Calculated properties

1. aqueous [Mo(HPO4)(H2O)5]⁺, octahedral, quartet, ligand bound by 1 phosphoryl O, protonated at phosphoryl O; ligand, in any protonation state: phosphate: B3LYP-D4/C-PCM with no outer waters d(O–H) of the most positively charged hydrogen 0.973 Å, zero-point vibrational energy 399.2 kJ mol⁻¹, co-ordination number of the molybdenum centre 6